compound & space group & case & functional & remark & result \\
\hline
InGa2AlSb4 & R3m & +1% biaxial strain in the (11-20) plane & PBE & - & energy relative to the unstrained cell 1.601 meV/atom; mean in-plane stress, positive in tension 0.851 GPa \\
NaAgH2O2 & P21212 & +3% uniaxial strain along [100] & PBEsol & - & energy relative to the unstrained cell 1.032 meV/atom; uniaxial stress, positive in tension 1.196 GPa \\
WS$_2$ & P6$_3$/mmc & -1% (0001) biaxial strain & vdW-DF-cx & - & energy relative to the unstrained cell 3.405 meV/atom; mean in-plane stress, positive in tension -3.181 GPa \\
ordered Ga$_{0.75}$Al$_{0.25}$P$_{0.5}$As$_{0.5}$ & Pm & -1.6% (001) biaxial strain & LDA & - & energy relative to the unstrained cell 5.919 meV/atom; mean in-plane stress, positive in tension -2.890 GPa \\
ordered Cd$_{0.5}$Zn$_{0.5}$Te & P3m1 & -3% (0001) biaxial strain & LDA & - & energy relative to the unstrained cell 16.21 meV/atom; mean in-plane stress, positive in tension -2.950 GPa \\
Lu$_2$YF$_9$ & P$\bar{3}$m1 & uniaxial strain ∥ [11$\bar{2}$0]: +3% & PBEsol & - & energy relative to the unstrained cell 4.176 meV/atom; uniaxial stress, positive in tension 3.752 GPa \\
ordered ZnS$_{0.875}$Se$_{0.125}$ & P3m1 & uniaxial strain ∥ [0001]: +1% & Stillinger-Weber (force field) & - & energy relative to the unstrained cell 0.467 meV/atom; uniaxial stress, positive in tension 0.730 GPa \\
ordered InP$_{0.5}$As$_{0.5}$ & Pmm2 & +1.5% (001) biaxial strain & PET-OMAD-S (machine-learned potential) & - & energy relative to the unstrained cell 2.764 meV/atom; mean in-plane stress, positive in tension 1.086 GPa \\
T′-praseodymium cuprate & - & +1.6% isotropic strain within the (001) plane & PET-OMat-S (machine-learned potential) & - & energy relative to the unstrained cell 7.137 meV/atom; mean in-plane stress, positive in tension 4.906 GPa \\
Ge & Ia-3 & -3% biaxial strain in the (111) plane, other dimensions held & Tersoff (force field) & - & energy relative to the unstrained cell 21.37 meV/atom; mean in-plane stress, positive in tension -5.785 GPa \\
SnHfSe$_4$ & - & nanosheet, isotropic in-plane strain of +0.5% & CHGNet 0.3.0 (machine-learned potential) & - & energy relative to the unstrained cell 0.155 meV/atom; mean in-plane stress, positive in tension 0.107 N/m \\
ordered W$_{0.5}$Mo$_{0.5}$Se$_2$ & - & nanosheet, +2.4% uniaxial strain along the shortest lattice vector, other dimensions fixed & Stillinger-Weber (force field) & - & energy relative to the unstrained cell 6.477 meV/atom; uniaxial stress, positive in tension 2.719 N/m \\
CoIrSi$_2$ & P2$_1$ & uniaxial strain ∥ [001]: +1.2% & PET-OMAD-S (machine-learned potential) & - & energy relative to the unstrained cell 0.730 meV/atom; uniaxial stress, positive in tension 1.639 GPa \\
hexagonal Pr$_2$O$_3$ & - & under uniaxial strain of -4.5% in the [1$\bar{1}$00] direction, other dimensions fixed & SevenNet-l3i5 (machine-learned potential) & - & energy relative to the unstrained cell 22.42 meV/atom; uniaxial stress, positive in tension -10.18 GPa \\
Ti3N2O3 & Cm & -0.5% biaxial strain in the (010) plane & r2SCAN & - & energy relative to the unstrained cell 0.667 meV/atom; mean in-plane stress, positive in tension -1.588 GPa \\
NiPdCoMn & Pmm2 & +1% (010) biaxial strain & SevenNet-l3i5 (machine-learned potential) & doubtful: it relaxed to a cell whose proportions differ from the given one's by over 8% & energy relative to the unstrained cell 0.642 meV/atom; mean in-plane stress, positive in tension 0.773 GPa \\
ordered Sn$_{0.5}$Ge$_{0.5}$Sb$_2$Se$_4$ & Cm & +3% (010) biaxial strain, out-of-plane dimension fixed & PBEsol & - & energy relative to the unstrained cell 9.117 meV/atom; mean in-plane stress, positive in tension 1.647 GPa \\
WSnO$_5$ & Pmc2$_1$ & +3% (100) biaxial strain & PBE & - & energy relative to the unstrained cell 9.599 meV/atom; mean in-plane stress, positive in tension 2.879 GPa \\
21R-SiC & R3m & -0.8% biaxial strain in the (0001) plane & Vashishta (force field) & - & energy relative to the unstrained cell 1.911 meV/atom; mean in-plane stress, positive in tension -3.773 GPa \\
Ca2TiPtO6 & C2/m & +1% biaxial strain in the (010) plane & PBEsol & - & energy relative to the unstrained cell 2.403 meV/atom; mean in-plane stress, positive in tension 3.811 GPa \\
ordered Hf$_{0.5}$Zr$_{0.5}$O$_2$ & Pmmn & uniaxial strain ∥ [100]: -1% & PBE & - & energy relative to the unstrained cell 0.807 meV/atom; uniaxial stress, positive in tension -2.158 GPa \\
NiCoO$_3$ & R$\bar{3}$ & -1.5% (0001) biaxial strain & CHGNet 0.3.0 (machine-learned potential) & - & energy relative to the unstrained cell 1.736 meV/atom; mean in-plane stress, positive in tension -2.085 GPa \\
AgCs$_2$SbCl$_6$ double perovskite & Fm$\bar{3}$m & applied [110]–[001] shear of +1.8% & PET-OMAD-S (machine-learned potential) & - & energy relative to the unstrained cell 0.254 meV/atom; shear stress 0.155 GPa \\
Sb$_2$S$_3$ & C2/m & uniaxial strain ∥ [100]: -1.5% & SevenNet-0+D3(BJ) (machine-learned potential) & - & energy relative to the unstrained cell 0.707 meV/atom; uniaxial stress, positive in tension -0.665 GPa \\